[r2SCAN meta-GGA] SnAl₂Y₆ [Immm], 119Sn Mössbauer spectrum: average isomer shift relative to CaSnO₃ or SnO₂ = 1.78 mm/s
[r2SCAN meta-GGA] Sn₈Pd₂Sb [P1], 119Sn Mössbauer spectrum: average isomer shift relative to CaSnO₃ or SnO₂ = 2.45 mm/s